DFT results

With DFT (r2SCAN), we obtain for an In atom (bonded to 5 O at 2.05 to 2.16 Å) in amorphous InGaO_x (In/Ga = 1/2) (defect-free, quenched sample 6) (remark: such values missed their lab check, which had only other elements; a learned potential made the glass) a ¹¹⁵In quadrupolar coupling constant C_Q of 81 MHz and an asymmetry η_Q of the quadrupole coupling tensor of 0.73.
Calculations on Ca on Al's site next to Hf on Al's site in alpha-Al2O3 [R-3c] (charge +2, spin 1, about C1 symmetry, nucleus: O with 3 Al at 1.87 to 1.94 Å, 1 O at 2.13 Å and 1 Ca at 2.14 Å, 5.83 Å from the atom with the most spin) with hybrid DFT (HSE06) yield a net p-electron spin within the atom's projector augmented-wave sphere of 0.379 electrons.
With DFT (r2SCAN), we obtain for an O atom (bonded to 4 Zn; 3.94 Å from the defect) at an O vacancy holding one H (charge +1; as H on metal; the missing O was bonded to 1 Ga and 3 Zn; nearest metals Ga at 1.8 Å, Zn at 2.3 Å, Zn at 2.4 Å, Zn at 2.5 Å and Zn at 3.6 Å) in amorphous Ga-Zn oxide (Ga:Zn = 1:2) (remark: such values missed their lab check; a learned potential made the glass) an electric quadrupole coupling constant C_Q of the O-17 nucleus of -1.78 MHz and an asymmetry η_Q of the quadrupole coupling tensor of 0.32.
With DD-r2SCAN, we obtain for the La_Hf-C_O associate in monoclinic HfO2 [P21/c] (on the O site with 4 Hf neighbours at a mean 2.20 Å, net spin 1 μB at charge -2 and 0 μB at charge -3, in a metastable form at charge -3) (remark: the pair isn't bound at some charges; such values missed their lab check) a reorganization energy in charge state -2, from the optimized geometry of charge state -3 of 0.99 eV, a Huang–Rhys factor for lattice relaxation after the charge-state change -3 → -2, evaluated in charge state -2 of 30, an effective mode energy in charge state -2, one-dimensional -2/-3 configuration coordinate of 27 meV, a reorganization energy in charge state -3, from the optimized geometry of charge state -2 of 0.96 eV, a Huang–Rhys factor for lattice relaxation after the charge-state change -2 → -3, evaluated in charge state -3 of 28 and an effective mode energy in charge state -3, one-dimensional -2/-3 configuration coordinate of 27 meV.
With HSE06 on r2SCAN geometries, we obtain for a Zn atom (bonded to 4 O; 3.08 Å from the defect) at an O vacancy (charge +2; the missing O was bonded to 4 Zn; nearest metals Zn at 2.0 Å, Zn at 2.4 Å, Zn at 2.8 Å, Zn at 2.8 Å and Zn at 3.1 Å) in amorphous InZnO_x (In/Zn = 1/2) (remark: such values missed their lab check; a learned potential made the glass; includes a lasting rearrangement of the glass) a ⁶⁷Zn C_Q of 15.5 MHz.
Calculations on outward F diffusion at Nb(110) (1.6 F atoms/nm², from its most stable site 2.15 to 4.3 Å deep to that up to 2.15 Å deep) with r2SCAN+rVV10 + harmonic transition-state theory on rescaled rev-vdW-DF2 geometries and vibrations (remark: not checked against measurements) yield a log₁₀(k/s⁻¹) at 200 °C of 3.9, a log₁₀(k/s⁻¹) at 300 °C of 5.4 and a log₁₀(k/s⁻¹) at 400 °C of 6.5.
With r2SCAN+rVV10//rev-vdW-DF2, we obtain for the reaction CF2* → CF* + F* on Ir(100) (remark: the same calculation in rev-vdW-DF2 missed its lab check) an E_a from the adsorbed reactant of 0.42 eV.
Calculations on an O atom (bonded to 1 In and 3 Zn; 2.79 Å from the defect) at interstitial H (charge -1; as H on metal; nearest metals Zn at 1.7 Å, In at 2.0 Å, Zn at 2.8 Å, In at 3.3 Å and Zn at 3.4 Å) in amorphous In-Ga-Zn-O (In:Ga:Zn = 1:1:4) with DFT (r2SCAN) (remark: not checked against measurements; a learned potential made the glass; usually not the lowest form at this charge; without the cell's charged background, about 0.2 eV higher per unit of positive charge; with the core hole its sign may differ) yield an initial-state contribution to the O 1s binding energy shift from the average over O atoms in the defect-free film of -0.32 eV and a defect-induced initial-state shift in the O 1s binding energy of the same atom of -0.25 eV.
Calculations on an O atom (neighbours Ga at 1.80 Å (which has 4 O), Zn at 1.95 Å (4 O), Zn at 1.98 Å (4 O); 3.4 Å from the defect) at an O vacancy (charge 0; the missing O was bonded to 2 Ga and 1 Zn; nearest metals Ga at 1.5 Å, Ga at 1.7 Å, Zn at 2.5 Å, Ga at 3.5 Å and Ga at 3.8 Å) in amorphous GaZnO_x (Ga/Zn = 1/1) with DFT (r2SCAN) (remark: such values missed their lab check; a learned potential made the glass) yield an electric quadrupole coupling constant C_Q of the O-17 nucleus of -5.35 MHz and an asymmetry η_Q of the quadrupole coupling tensor of 0.58.
Calculations on an O atom (bonded to 1 In and 2 Ga; 3.35 Å from the defect) at an O vacancy (charge +2; the missing O was bonded to 1 In and 2 Ga; nearest metals Ga at 1.7 Å, Ga at 1.8 Å, In at 2.1 Å, Ga at 2.9 Å and Ga at 3.2 Å) in amorphous In-Ga oxide (In:Ga = 1:1) with DFT (r2SCAN) (remark: not checked against measurements; a learned potential made the glass; includes a lasting rearrangement of the glass; without the cell's charged background, about 0.2 eV higher per unit of positive charge; with the core hole its sign may differ) yield an initial-state contribution to the O 1s binding energy shift from the average over O atoms in the defect-free film of 0.30 eV and a defect-induced initial-state shift in the O 1s binding energy of the same atom of 0.21 eV.
Calculations on the etch step (*O)SiF3 + COF2(g) → *OCOF + SiF4(g) (COF2 breaking the last Si-O back bond; once the site has reacted with 2 HF) on amorphous SiO2 with 4.1 F per nm² (at the Si that starts bonded to F at 1.56, F at 1.57, F at 1.57 and O at 1.60 Å, whose 1.60 Å bond breaks, 1.45 nm² cell) with r2SCAN+rVV10 (remark: this method missed its lab check on barriers; one patch of a glass that a learned potential made; one site of one small amorphous model; the surface is metastable, as it has a lower form) yield a barrier height ΔE‡ above the adsorbed pre-reaction complex of 2.15 eV, an E(TS) − E(separated reactants) of 1.79 eV and an E(TS) − E(adsorbed products) of 2.10 eV.
Calculations on an ordered monolayer of C6H6O (R-OH → RO* + ½ H2, R = phenyl) on bare Ru(0001) substrate (3.97 molecules per nm², 2 per cell) with rev-vdW-DF2 (remark: not checked against measurements) yield a work function Φ of the uncoated substrate of 5.36 eV.
With ωB97M-V/SMD//B3LYP-D4, we obtain for Si-Si bond cleavage in Si(OH)3-SiF3 (a cluster model of silicon) by HF in aqueous solution (3 further explicit waters, etchant at 1 mol/L, associative path) (remark: this method missed its lab check) an E_el(product complex) − E_el(separated reactants) of -182.2 kJ/mol.
Calculations on an adsorbed Sn 3-mer on O-modified Mo(110) (2×1 adlayer, θ = 1/2, threefold-coordinated sites) (lowest flat-lying form) with r2SCAN+rVV10 yield a shortest Sn-Sn distance in the cluster of 3.01 Å, a distance to the nearest surface O atom of 2.29 Å, a Bader net charge on the supported cluster (positive = electron-deficient) of 1.09 e, a net spin magnetization of the cluster by Hirshfeld partitioning of 0.0 μ_B and a metal–support adhesion energy of the whole cluster, with the free cluster held in its adsorbed shape (positive if bound) of 7.02 eV.
With RPBE//rev-vdW-DF2, we obtain for SiH2Cl2/Mo3Si(110) (Si termination, N(CH3)2 precoverage 3.7 nm⁻²) (1.35 nm² cell) (remark: the same calculation in rev-vdW-DF2 missed its lab check on clean surfaces; the layer rearranges into a higher form than its reference, and a lower one may exist; the search may have missed a lower arrangement of the layer) a ΔE_ads (negative for stable adsorption) of -0.25 eV.
Calculations on an O atom (neighbours In at 2.12 Å (which has 5 O), In at 2.18 Å (5 O), In at 2.19 Å (5 O), In at 2.23 Å (6 O); 2.71 Å from the defect) at an O vacancy (charge +2; the missing O was bonded to 2 In, 1 Ga and 1 Zn; nearest metals In at 2.3 Å, In at 2.5 Å, Ga at 2.5 Å, Zn at 2.5 Å and In at 3.3 Å) in amorphous In-Ga-Zn-O (In:Ga:Zn = 1:2:1) with HSE06 ΔSCF on r2SCAN geometries (remark: not checked against measurements; a learned potential made the glass; without the cell's charged background, about 0.2 eV higher per unit of positive charge) yield a ΔBE(O 1s) relative to the O mean in the defect-free film of 0.33 eV.
Calculations on the etch step (*Ge)(*Si)(*SiH)GeF + HF(g) → (*Si)(*SiH)GeF2 + *GeH (HF breaking the Ge-Ge back bond) on (2×1)-reconstructed Si0.5Ge0.5(100) surface with each dimer atom terminated by one hydrogen atom (at the Ge that starts bonded to F at 1.77, Si at 2.40, Si at 2.47 and Ge at 2.44 Å, whose 2.44 Å bond breaks, 1.22 nm² cell) with transition-state theory on HSE06-D3(BJ)//r2SCAN+rVV10 (remark: r2SCAN+rVV10 missed its lab check on barriers; one random arrangement of the alloy) yield a log₁₀[r(1 Torr, 25 °C)/s⁻¹] for reaction from the gas phase (r per free site) of -20.4, a log₁₀[r(1 Torr, 250 °C)/s⁻¹] for reaction from the gas phase (r per free site) of -10.5, a log₁₀[r(1 Torr, 600 °C)/s⁻¹] for reaction from the gas phase (r per free site) of -5.1, a log10 of the elementary-step rate constant in s⁻¹ from the adsorbed state at T = 25 °C of -18.1, a log10 of the elementary-step rate constant in s⁻¹ from the adsorbed state at T = 250 °C of -5.0 and a log10 of the elementary-step rate constant in s⁻¹ from the adsorbed state at T = 600 °C of 1.9.
With r2SCAN+rVV10, we obtain for Pca2_1 ZrO2:(Y,Si) with 12.5% Y and 6.25% Si on the cation sublattice and 3.12% charge-compensating V_O on the O sublattice (stress-free, one quasi-random Zr26Y4Si2O62 cell) a ⟨Z*⟩ of Y of 4.00 e, a ⟨Z*⟩ of Zr of 5.29 e, a ⟨Z*⟩ of Si of 3.88 e and a ⟨Z*⟩ of O of -2.60 e.
With r2SCAN on HSE06 geometries, we obtain for the N_C-Al_C associate in diamond (C) (charge +1, spin 1/2, about Cs symmetry, nucleus: N with 3 C at 1.50 to 1.51 Å and 1 Al at 1.76 Å, part of the defect, 2.9 Å from the atom with the most spin) (remark: probably depends on the cell's size; in a test radical the isotropic part was over 25% off the all-electron value) an isotropic part of the nitrogen-14 hyperfine tensor of -0.41 MHz and a ¹⁴N anisotropic hyperfine constant b (A∥ = a + 2b) of 0.30 MHz.
Calculations on Gd(Hf) substitutional point defect at the 180° domain wall with (110) wall plane in FE orthorhombic Pca2_1 HfO2 (with the tetragonal pattern reversed and the polar layers in register, charge -1, defect at (0, 0, 0) of the non-polar parent's cell, one defect per 73 Å² of wall) with r2SCAN+rVV10 yield a distance from Gd to its nearest bonded neighbor at the lowest-energy domain-wall site of 2.19 Å, a Bader partial charge of the gadolinium atom at its most favorable site at the domain wall of 2.20 e, a minimum bond length at Gd in the domain where the defect is lowest in energy of 2.17 Å and a QTAIM (Bader) net charge of Gd in its favored domain of 2.20 e.
With DFT (r2SCAN), we obtain for Zn2SnO4 (P4122) with 12.5% of the Sn sites occupied by W (1.5×10²¹ cm⁻³) (periodic array of neutral dopants, at the undoped r2SCAN lattice, no spin-orbit coupling) (remark: not checked against measurements; dopant states pin the Fermi level, so the carrier count is an estimate) a band velocity relative to the undoped band's (corrected for the array's band folding, conduction band, at the level that 0.5 electrons per dopant would reach) of 0.96, a spectral weight kept by the unfolded band (conduction band, at the level that 0.5 electrons per dopant would reach) of 94 %, a share of the band on W (conduction band, at the level that 0.5 electrons per dopant would reach) of 2.7 % and a share of the band on the replaced atom before doping (conduction band, at the level that 0.5 electrons per dopant would reach) of 2.7 %.
Calculations on the etch step (*Ge)GeH(OH)2 + HF(g) → *GeH + GeHF(OH)2(g) (HF breaking the last Ge-Ge back bond) on Ge(111), with one H on each top Ge atom (1.25 nm² cell) with r2SCAN+rVV10 (remark: its k-points omit Γ, so the gap may be too wide) yield a vacuum-aligned HOMO level of the starting slab of -4.74 eV, a pre-reaction lowest unoccupied energy level of the slab with respect to vacuum of -3.25 eV and a highest occupied orbital energy ε_HOMO of the slab relative to E_vac (post-step, any volatile product removed) of -4.69 eV.
Calculations on an O atom (neighbours Ga at 1.86 Å (which has 4 O), Ga at 2.02 Å (5 O), In at 2.12 Å (6 O), In at 2.18 Å (6 O)) in amorphous In-Ga-Zn-O (In:Ga:Zn = 3:2:1) (defect-free, quenched sample 5) with LAK ΔSCF on r2SCAN geometries (remark: not checked against measurements; a learned potential made the glass) yield a ΔBE(O 1s) relative to the O mean in the defect-free film of 0.38 eV.
Calculations on a cluster of 2 magnesium atoms on an octahedrally coordinated (1T) PtSe2 monolayer (unreacted with the surface) with rev-vdW-DF2 (remark: the same calculation in r2SCAN+rVV10 missed its lab check) yield a flat-lying to heaped or upright conversion energy of 0.41 eV.
Calculations on the solution-phase reaction H3PO4 + Si(OH)3(OIn(OH)2(H2O)) = P(O)(OH)2(OIn(OH)2(H2O)) + Si(OH)4 (forward direction, solvent: water) (undissociated molecules at 1 mol/L in pure water, no explicit solvent) with r2SCAN-D4/SMD//B3LYP-D4 (remark: checked against only a few measurements) yield a Gibbs free energy of reaction at 25 °C of -33.1 kJ/mol.
Calculations on an O atom (bonded to 2 Ga and 1 Zn; 2.58 Å from the defect) at interstitial H (charge -1; as a hydroxyl; nearest metals Ga at 2.5 Å, Zn at 2.5 Å, Ga at 2.5 Å, Ga at 2.5 Å and Ga at 2.7 Å) in amorphous In-Ga-Zn oxide (In:Ga:Zn = 1:4:1) with DFT (r2SCAN) (remark: not checked against measurements; a learned potential made the glass; metals trap two of the electrons, and in HSE06 such forms are almost never as stable as charge +1; includes a lasting rearrangement of the glass; without the cell's charged background, about 0.2 eV higher per unit of positive charge; with the core hole its sign may differ) yield an initial-state contribution to the O 1s binding energy shift from the average over O atoms in the defect-free film of 0.04 eV and a defect-induced initial-state shift in the O 1s binding energy of the same atom of 0.42 eV.
With DD-RSH-CAM, we obtain for a Si_i center in cubic BN (remark: a lower state may be missing; the guest may have taken a host atom's site; not converged with the cell's size; this method missed its lab check) an ε(0/-) − E_v of 5.81 eV and an E_c − ε(0/-) of 0.73 eV.
Calculations on an O atom (bonded to 3 In; 3.65 Å from the defect) at interstitial H (charge -1; as a hydroxyl; nearest metals Zn at 2.6 Å, Ga at 2.7 Å, In at 2.7 Å, In at 2.7 Å and Zn at 3.1 Å) in amorphous In-Ga-Zn oxide (In:Ga:Zn = 2:1:1) with DFT (r2SCAN) (remark: not checked against measurements; a learned potential made the glass; it may ionize in a larger cell; metals trap two of the electrons, and in HSE06 such forms are almost never as stable as charge +1; without the cell's charged background, about 0.2 eV higher per unit of positive charge; with the core hole its sign may differ) yield an initial-state contribution to the O 1s binding energy shift from the average over O atoms in the defect-free film of -0.11 eV and a defect-induced initial-state shift in the O 1s binding energy of the same atom of -0.02 eV.
Calculations on an O vacancy with added 2 H near the interface of amorphous Al2O3 on amorphous SiO2 (0.5 Å into the amorphous SiO2 from interface 1) with hybrid DFT (HSE06) (remark: one site in one model; not checked against measurements) yield an E_bind (>0 if bound) with respect to 2 separate H_i at 4.3 Å inside a-SiO2, E_F at the a-Al2O3 conduction-band minimum of 1.32 eV.
Calculations on a single Mg adatom on bare CoSi2(111), ending in a Si-Co-Si trilayer with RPBE (remark: the same calculation in r2SCAN+rVV10 missed its lab check on barriers) yield a hopping barrier along the easiest diffusion direction of 0.734 eV.
With r2SCAN with a full core hole, we obtain for an O atom (of a hydroxyl; neighbours Ga at 2.00 Å (which has 5 O), In at 2.23 Å (6 O), Ga at 2.26 Å (6 O); H at 0.981 Å; 0.98 Å from the defect) at interstitial H (charge +1; as a hydroxyl; nearest metals Ga at 2.4 Å, Ga at 2.6 Å, Ga at 2.7 Å, In at 2.8 Å and In at 2.9 Å) in amorphous InGaO_x (In/Ga = 1/5) (1 eV broadening, energy scale calibrated to ZnO's measured peak) (remark: such values missed their lab check; a learned potential made the glass) a rising-edge energy at 0.25 Mb in the O K-edge absorption spectrum of 533.82 eV, a spectral centroid E_c of the oxygen K-edge absorption in the range 528 to 548 eV of 539.53 eV, an energy position of peak 1 of 2 in the O K-edge X-ray absorption near-edge structure of 536.0 eV and a photon energy of O K-edge absorption peak 2 of 2 of 539.1 eV.
Calculations on an O vacancy occupied by a single H atom in amorphous Al-Sn-Zn-O (Al:Sn:Zn = 1:2:4) with HISS (remark: a learned potential made the glass; not checked against measurements; leaves out levels buried in the valence band; some of its traps are shallow in r2SCAN, and may ionise in a larger cell) yield a site-to-site standard deviation of the filled Kohn-Sham defect level, q = -1 of 0.28 eV.